First-principles data

Formula & Case & Theory & Remark & C44 [GPa] & C55 [GPa] & C66 [GPa] \\
\hline
Sr-substituted polar orthorhombic Hf0.5Zr0.5O2 with Sr on 3.12% of cation sites and 1.56% of the O sites vacant to compensate it & (001) film at +1% biaxial strain, one quasi-random Zr16Hf15SrO63 cell, single domain, axis 1 the long one and 3 along the polarization as counted from fluorite & DFT-LDA & not checked against measurements & 86 & 83 & 114 \\
polar orthorhombic (Pca21) ZrO2 with Co on 3.12% of the cation sites and compensating vacancies on 1.56% of the O sites & stress-free, one quasi-random Zr31CoO63 cell, single domain, axis 1 the long one and 3 along the polarization as counted from fluorite & r2SCAN meta-GGA & not checked against measurements & 79 & 73 & 110 \\
Pca2_1 Hf0.5Zr0.5O2:V with 12.5% V and 3.12% charge-compensating vacancies, both on the cation sublattice & stress-free, one quasi-random Zr14Hf13V4O64 cell, single domain, axis 1 the long one and 3 along the polarization as counted from fluorite & r²SCAN+rVV10 & not checked against measurements & 61 & 19 & 72 \\
Zn-substituted polar orthorhombic Hf0.5Zr0.5O2 with Zn on 9.38% of cation sites and 4.69% of the O sites vacant to compensate it & stress-free, one quasi-random Zr15Hf14Zn3O61 cell, single domain, axis 1 the long one and 3 along the polarization as counted from fluorite & HSE06 hybrid DFT & not checked against measurements; linear only in small strains & 70 & 64 & 81 \\
polar orthorhombic (Pca21) HfO2 with Y on 12.5% of the cation sites and F on 6.25% of the anion sites & stress-free, one quasi-random Hf28Y4O60F4 cell, single domain, axis 1 the long one and 3 along the polarization as counted from fluorite & HSE06 hybrid DFT & not checked against measurements & 89 & 84 & 120 \\
Sc-substituted polar orthorhombic Hf0.5Zr0.5O2 with Sc on 18.8% of cation sites and 4.69% of the O sites vacant to compensate it & stress-free, one quasi-random Hf13Zr13Sc6O61 cell, single domain, axis 1 the long one and 3 along the polarization as counted from fluorite & r2SCAN meta-GGA & not checked against measurements; the polar phase is strongly distorted; a more distorted form of the stress-free polar phase is lower & 62 & 49 & 79 \\
polar orthorhombic (Pca21) Hf0.5Zr0.5O2 with Sc on 12.5% of the cation sites and compensating vacancies on 3.12% of the O sites & (111) film at -2% biaxial strain, one quasi-random Hf14Zr14Sc4O62 cell, single domain, axis 1 the long one and 3 along the polarization as counted from fluorite & r2SCAN meta-GGA & not checked against measurements; the polar phase is strongly distorted & 62 & 59 & 86 \\
polar orthorhombic (Pca21) Hf0.5Zr0.5O2 with Ca on 6.25% of the cation sites and compensating vacancies on 3.12% of the O sites & (111) film at -2% biaxial strain, one quasi-random Hf15Zr15Ca2O62 cell, single domain, axis 1 the long one and 3 along the polarization as counted from fluorite & r2SCAN meta-GGA & not checked against measurements & 85 & 73 & 105 \\